Simulation summary

| formula | system | method | remark | result |
|---|---|---|---|---|
| interstitial Cu near the interface of amorphous Al2O3 on amorphous InGa3Zn2O8 | 1.0 Å into the amorphous InGa3Zn2O8 from interface 2, bonded to 4 O at charge +3, bonded to 2 O at charge +1 | r²SCAN | one site in one model; one charge is only metastable; the glass itself may hold the carrier; includes a wider rearrangement of the stack; the defect moves or rebonds away from this site; not converged with the cell's size | (+2/+1) charge transition level above the VBM of amorphous InGa3Zn2O8 1.72 eV |
| C on O's site with added H near the interface of amorphous HfO2 on amorphous InGa3Zn2O8 | 1.9 Å into the amorphous InGa3Zn2O8 from interface 1 | r²SCAN | one site in one model; a metastable level in HSE06; the glass itself may hold the carrier; the same calculation in HSE06 missed its lab check | (0/-1) charge transition level above the VBM of amorphous InGa3Zn2O8 1.55 eV |